We ran MACE-MPA-0 (machine-learned potential) on monoclinic TiVPd4 in C2/m and found that its ΔHf is -0.44 eV per atom.